Relaxed structures from a DFT study of an O vacancy near the interface of amorphous HfO2 on amorphous Al2O3

They can include metastable forms and reference structures, such as a clean host or a free molecule. Learned potentials proposed many of the starting structures, and made any amorphous part.

A periodic cell (Al104Hf80O315), relaxed in HSE06:
499
Lattice="11 11 0 -11 11 0 0 0 23.3476" pbc="T T T"
Al 3.311 7.177 0.017
Al 3.309 18.174 0.007
O 0.757 15.529 0.148
O 0.758 4.534 0.153
Hf 0.047 6.569 0.241
Hf 0.045 17.563 0.248
Hf 1.188 9.519 0.333
Hf 1.192 20.526 0.325
Hf -6.299 13.315 0.439
Hf 4.696 13.304 0.426
O -1.328 3.086 0.511
O 3.761 5.469 0.527
O -8.59 11.196 0.509
O 2.409 11.187 0.518
O -1.322 14.076 0.506
O 3.762 16.465 0.514
O -3.872 7.26 0.629
O 7.126 7.276 0.607
Hf -2.826 12.843 0.799
Hf 8.166 12.851 0.792
Hf -6.48 10.003 0.954
Hf 4.514 10.007 0.963
O -0.955 8.231 1.148
Hf -2.936 8.949 1.069
Hf 8.063 8.958 1.078
O 1.739 7.626 1.165
O 1.739 18.629 1.151
O -0.965 19.226 1.15
O -6.58 7.828 1.321
O 4.42 7.834 1.331
O -2.409 10.984 1.47
O 8.584 10.993 1.464
O -3.534 4.977 1.581
O -3.536 15.995 1.583
O 1.001 1.963 1.673
O 0.998 12.952 1.677
Hf -5.653 5.82 1.847
O -4.685 9.832 1.792
O 6.309 9.836 1.801
Hf 5.354 5.822 1.853
O 5.054 14.755 1.95
O -0.815 5.65 2.008
O 4.393 12.147 1.986
O -6.605 12.153 1.995
O -5.937 14.762 1.966
O -0.827 16.63 2.005
Hf 0.073 14.779 2.145
Hf 0.078 3.788 2.152
O 0.857 9.879 2.339
O 0.848 20.902 2.32
O -7.597 9.93 2.605
O 3.411 9.935 2.621
O -3.943 12.755 2.611
O 7.045 12.762 2.595
Hf -8.646 11.735 2.735
Hf 2.344 11.725 2.743
Hf 2.889 18.989 3.048
O 1.631 4.422 3.072
Hf 2.898 7.995 3.058
Hf -0.341 8.346 3.141
O 1.629 15.423 3.058
Hf -0.353 19.394 3.138
O -2.558 9.03 3.156
O 8.431 9.044 3.16
Hf -2.571 5.266 3.316
O 3.901 6.274 3.319
Hf -2.568 16.261 3.318
O 3.888 17.264 3.304
Hf -3.606 10.887 3.365
Hf 7.38 10.9 3.367
O -1.459 3.495 3.526
O -4.406 6.454 3.496
O -1.461 14.477 3.519
O -4.403 17.458 3.497
O 1.18 7.206 3.704
Hf -5.696 13.631 3.669
Hf 5.294 13.622 3.651
O 1.152 18.243 3.684
O -7.498 12.812 4.139
O 3.492 12.807 4.128
O -1.579 6.959 4.18
O -1.591 17.968 4.162
O -3.909 3.966 4.33
O -3.907 14.956 4.335
O 1.268 11.845 4.446
O -9.736 11.88 4.418
O -2.027 11.563 4.482
O 8.967 11.583 4.458
Hf 2.616 5.159 4.619
O -6.484 15.223 4.623
O 4.525 15.216 4.605
Hf 2.628 16.124 4.609
Hf -3.529 7.925 4.73
Hf 7.463 7.927 4.73
O -4.637 9.738 4.717
O 6.375 9.748 4.739
O -7.76 8.532 4.921
O 3.244 8.544 4.93
O -0.236 9.151 4.976
Hf -2.605 13.504 5.048
Hf 8.387 13.518 5.045
O -0.268 20.188 4.965
O 6.46 12.555 5.134
O -4.535 12.549 5.154
Hf -0.229 11.094 5.486
Hf 10.768 11.134 5.451
O 1.92 3.515 5.582
Hf -5.27 5.545 5.632
O 1.917 14.479 5.562
Hf -5.282 16.549 5.645
O -3.242 6.035 5.75
O -3.25 17.035 5.749
O -5.224 7.573 5.864
O 5.773 7.58 5.871
Hf -6.351 9.259 6.013
Hf 4.65 9.268 6.029
O 1.303 17.022 6.005
O 1.331 6.047 6.056
Hf -0.471 7.176 6.089
O -6.815 11.243 6.104
O 4.191 11.254 6.09
Hf -8.357 12.626 6.083
Hf 2.631 12.595 6.082
O -0.956 16.048 6.106
Hf -0.505 18.151 6.051
O -0.713 2.089 6.168
O -0.931 5.088 6.152
O -2.42 8.6 6.222
O -0.701 13.072 6.193
O -2.421 19.576 6.232
O 3.811 16.869 6.425
O 3.813 5.887 6.453
O -9.582 11.022 6.784
O 1.417 10.991 6.819
O -2.887 3.173 6.91
O -2.892 14.138 6.916
Hf 0.652 4.12 7.026
O -6.643 13.781 7.025
O 4.36 13.808 7.001
Hf 0.626 15.07 6.985
Hf -5.344 12.21 7.2
Hf 5.654 12.23 7.196
O 0.896 19.198 7.237
O 0.919 8.196 7.323
O -1.093 10.612 7.41
O 9.896 10.634 7.382
O -4.718 5.008 7.518
Hf -2.565 5.108 7.491
O -3.271 11.788 7.534
O 7.725 11.817 7.493
O -4.726 15.974 7.51
Hf -2.575 16.081 7.472
Hf -3.065 9.805 7.601
Hf 7.928 9.829 7.57
Hf 2.498 17.929 7.591
Hf 2.553 6.948 7.665
O -5.112 10.074 7.695
O 5.89 10.103 7.689
O 1.622 2.41 7.829
O -7.304 8.642 7.815
O 3.713 8.683 7.846
O 1.619 13.381 7.829
O -1.405 17.874 7.841
O -1.414 6.929 7.865
Hf -1.573 1.789 8.064
Hf -1.574 12.779 8.092
O 1.613 16.211 8.319
Hf 0.65 20.93 8.296
O -0.918 3.786 8.422
O 1.513 5.324 8.414
Hf 0.651 9.931 8.369
O -0.926 14.791 8.422
Hf 4.89 15.018 8.608
O -7.114 11.73 8.707
O 3.911 11.773 8.673
Hf -6.092 15 8.656
O 6.013 13.367 8.935
O -4.993 13.309 8.952
O 0.034 0.793 9.33
O 4.148 5.867 9.323
O 4.155 16.89 9.339
O -2.585 9.222 9.39
O 8.361 9.223 9.361
Hf -6.697 9.842 9.402
Hf 4.315 9.914 9.427
O -0.001 11.791 9.377
O -2.599 5.461 9.548
O -2.645 16.453 9.523
Hf -8.755 12.63 9.607
Hf 2.245 12.626 9.607
O 3.188 3.494 9.671
O -8.88 10.248 9.711
O 2.144 10.335 9.733
O 3.222 14.475 9.694
O 2.021 18.214 9.77
Hf -1.627 18.304 9.841
O -0.077 19.67 9.8
Hf -1.548 7.309 9.88
O 2.265 7.29 9.931
O 0.019 8.663 9.925
O -2.105 2.128 9.982
O -5.155 8.413 10.029
O 5.8 8.455 10.045
O -2.113 13.168 10.004
Hf 2.221 16.208 10.244
Hf 2.207 5.211 10.3
O 5.903 10.955 10.43
Hf -1.385 4.021 10.521
O -5.17 10.882 10.475
Hf -1.42 15.05 10.527
O 0.802 3.777 10.589
O 0.787 14.835 10.567
O -5.381 14.941 10.8
O 5.648 14.992 10.828
Hf -6.309 7.036 10.904
Hf 4.538 7.127 10.875
Hf -5.401 12.842 10.896
Hf 5.615 12.901 10.885
O -0.451 6.023 11.014
O -0.538 17.06 11.021
O -7.397 8.779 11.126
Hf -3.718 9.59 11.091
Hf 7.271 9.607 11.09
Hf -0.741 0.803 11.247
O 3.642 8.953 11.229
Hf 1.492 19.7 11.156
Hf -0.788 11.853 11.308
O -7.294 12.517 11.269
O 3.739 12.471 11.25
Hf 1.538 8.881 11.351
O -2.576 7.862 11.521
O -2.644 18.855 11.494
O 1.299 1.412 11.56
O 1.307 12.469 11.574
O 8.354 11.221 11.845
O -2.739 11.268 11.772
O 3.22 5.936 12.019
O 6.135 6.461 12.029
O 3.194 17.003 11.959
O 0.013 20.994 12.014
O -0.837 2.645 12.073
O -2.677 4.4 12.076
Al -4.399 4.681 12.098
O -4.755 6.435 12.059
O 0.018 10.123 12.109
O -0.815 13.712 12.111
O -2.766 15.415 12.054
Al -4.498 15.716 12.07
Al 0.888 14.191 12.224
Al 0.857 3.134 12.253
Al 2.767 12.218 12.735
O -4.522 13.057 12.71
O 6.552 13.075 12.682
Al -0.226 6.245 12.773
O 1.132 7.435 12.818
Al -8.263 12.189 12.752
Al -0.276 17.254 12.771
O 1.096 18.431 12.806
Al -3.449 7.303 13.008
O -4.141 9.059 13.007
O 6.831 9.073 13.005
Al -3.529 18.303 12.973
O 0.659 4.742 13.115
O 0.643 15.776 13.115
O 2.158 10.48 13.228
Al -2.874 12.312 13.34
Al 8.256 12.329 13.349
O 2.167 2.816 13.434
O -8.93 10.568 13.376
O 2.254 13.917 13.358
O -1.887 6.311 13.584
Al 2.752 6.608 13.637
O -6.715 11.59 13.6
O 4.301 11.653 13.644
O -1.948 17.317 13.569
Al 2.722 17.633 13.601
O -1.158 11.735 13.67
O 10.066 11.739 13.715
Al 0.3 21.424 13.746
O -4.346 4.56 13.887
Al 0.359 10.673 13.88
O -4.442 15.551 13.864
Al -2.55 4.509 14.019
O -7.493 8.222 14.002
O 3.563 8.196 13.991
Al -2.649 15.522 13.976
Al -5.372 12.51 14.195
Al 5.698 12.544 14.176
O -2.247 2.773 14.319
Al 3.611 10.029 14.261
Al -7.442 10.051 14.324
O -2.363 13.793 14.295
O 4.405 16.875 14.416
O 4.367 5.847 14.499
O -3.974 11.444 14.532
O 7.098 11.466 14.51
Al 1.503 4.106 14.721
O 6.75 7.281 14.736
Al -4.177 9.677 14.673
Al 6.844 9.706 14.661
Al 1.529 15.093 14.68
O -4.24 7.303 14.752
O 0.873 12.203 14.89
Al -0.77 13.111 14.91
Al -0.628 2.1 15.03
Al -6.124 7.539 15.004
Al 4.902 7.516 15.02
O 1.937 5.872 15.079
Al -5.638 15.572 15.145
Al 5.405 15.621 15.107
O 1.979 16.841 15.063
O -0.175 9.635 15.209
O -0.165 20.575 15.198
O -5.837 9.488 15.297
O 5.192 9.508 15.293
O -0.16 14.801 15.347
O -0.184 3.888 15.383
O -5.764 13.743 15.423
O 5.253 13.806 15.36
O -2.777 9.171 15.629
O 8.229 9.154 15.612
O -2.573 5.214 15.83
O 3.088 10.826 15.77
O -7.898 10.92 15.809
O -2.581 16.181 15.795
Al -2.804 7.307 15.915
Al -2.797 18.27 15.878
O 2.439 3.288 16.015
Al 2.203 12.353 16.034
O 2.416 14.2 15.984
Al -9.008 12.393 16.06
O -1.034 7.101 16.243
O -1.028 18.054 16.207
O -1.35 12.208 16.318
O 9.604 12.167 16.319
Al -1.689 10.414 16.359
Al 9.297 10.389 16.372
Al -0.751 16.169 16.435
Al -0.753 5.234 16.479
Al 0.059 8.467 16.51
Al 0.048 19.422 16.517
O -6.729 7.288 16.656
O 4.319 7.348 16.683
Al 2.288 6.271 16.82
Al 2.305 17.267 16.804
O -5.155 15.879 16.879
O 5.831 15.878 16.871
Al 4.353 10.331 16.998
O 1.633 7.942 17.15
Al -6.711 10.368 17.052
Al 5.508 13.426 17.138
Al -5.489 13.375 17.201
O 1.62 18.919 17.165
Al -3.388 4.683 17.339
O 5.313 11.751 17.309
Al -3.373 15.653 17.327
O 0.736 16.503 17.338
O 0.739 5.542 17.381
O -3.748 13.845 17.371
O 7.252 13.867 17.355
O -3.684 7.171 17.482
O -5.624 11.691 17.507
O -3.641 18.167 17.476
O -0.643 9.714 17.631
O -2.993 10.986 17.599
O 8.004 10.959 17.624
Al 8.486 12.643 17.561
Al -2.477 12.656 17.563
O -0.65 20.684 17.626
O 2.479 12.558 17.744
Al 2.57 3.415 17.79
Al -5.432 7.618 17.796
Al 5.623 7.639 17.808
O -8.465 12.59 17.753
Al 2.532 14.394 17.778
O 3.206 5.212 17.941
O -1.404 15.381 17.94
O 3.183 16.169 17.906
O -1.381 4.422 17.982
O -5.562 9.323 18.005
O 5.522 9.356 18.023
O -8.102 10.099 18.211
O 2.968 10.09 18.199
O -6.572 14.187 18.432
O 4.409 14.168 18.408
Al 4.89 15.979 18.449
Al 4.92 5.001 18.464
Al -4.254 10.348 18.626
Al 2.119 8.68 18.683
Al 6.863 10.254 18.714
Al 2.088 19.671 18.698
O 1.166 14.549 18.947
O 1.197 3.557 18.96
Al 0.181 5.034 19.036
Al 0.163 16.053 19.019
O -1.884 2.07 19.119
O -3.388 5.153 19.069
O -1.865 13.055 19.136
O -3.384 16.123 19.061
O -5.713 6.583 19.163
O 5.351 6.606 19.178
Al -0.309 10.391 19.235
Al -8.328 11.546 19.25
Al 2.681 11.523 19.246
Al -0.31 21.397 19.225
Al -3.032 7.036 19.261
Al -3.004 17.969 19.268
O -1.326 6.992 19.541
O -3.455 8.931 19.456
O 7.636 8.858 19.507
O -10.156 11.665 19.545
O -1.283 17.884 19.506
Al -2.179 3.866 19.584
O 0.855 11.649 19.555
Al -2.175 14.843 19.583
O 0.689 9.013 19.677
O 0.654 20.003 19.685
O 3.056 7.929 19.94
O 1.082 6.274 19.986
O 1.115 17.272 19.953
O 3.046 18.947 19.95
O 6.699 11.443 20.092
O -4.314 11.459 20.103
Al 1.002 2.329 20.209
Al 1.001 13.32 20.199
O -8.25 13.01 20.313
O 2.753 13.007 20.281
O -5.649 15.466 20.281
O 5.351 15.451 20.267
O -1.554 10.785 20.39
O 9.44 10.799 20.375
Al -7.028 14.24 20.398
Al 3.975 14.229 20.385
Al -0.012 7.594 20.462
O -7.218 10.67 20.524
O 3.779 10.658 20.536
Al -2.742 12.284 20.526
Al 8.261 12.301 20.52
O -0.729 15.234 20.544
Al -0.009 18.56 20.457
O -0.726 4.229 20.552
Al 2.673 6.33 20.777
Al 2.688 17.331 20.775
O -3.163 14.053 20.856
O 7.837 14.061 20.852
Al -5.28 6.116 20.969
Al 5.722 6.113 20.992
O -3.771 7.046 20.977
O -3.728 17.987 21.01
O 2.977 4.561 21.124
Al -7.027 8.919 21.138
Al 3.978 8.902 21.139
O 2.982 15.553 21.114
Al 7.245 8.725 21.215
Al -3.779 8.788 21.17
Al 5.28 11.324 21.249
Al -5.727 11.341 21.259
O -5.937 13.282 21.434
O 5.067 13.265 21.418
O 5.662 9.389 21.534
O -5.359 9.414 21.575
Al -4.609 14.512 21.645
Al 6.386 14.515 21.631
O -6.683 6.987 21.706
O 4.32 6.99 21.715
O 0.488 2.434 21.919
O 0.49 13.432 21.911
Al -1.462 10.64 22.133
Al 9.534 10.646 22.12
O 0.078 8.117 22.176
O 0.056 19.085 22.166
O -2.523 12.027 22.304
O 8.477 12.033 22.296
Al -0.621 3.886 22.359
O -4.588 5.127 22.386
O 1.941 6.372 22.432
O -2.63 9.33 22.421
O 8.381 9.331 22.429
Al -0.621 14.884 22.352
O -4.609 16.117 22.416
O 1.938 17.364 22.422
O -1.555 5.553 22.723
O -1.558 16.544 22.724
O -7.882 8.989 22.776
O 3.124 8.986 22.781
Al 2.51 4.594 22.898
O -10.933 10.956 22.869
O 0.068 10.969 22.889
Al 2.508 15.586 22.888
O -5.835 11.43 23.035
O 5.175 11.412 23.025
O 2.836 2.837 23.235
O 2.831 13.825 23.226
Al 1.366 1.596 23.283
Al -3.221 5.74 23.333
Al 1.352 12.581 23.284
O -4.369 13.745 23.301
O 6.622 13.75 23.288
Al -3.223 16.748 23.328
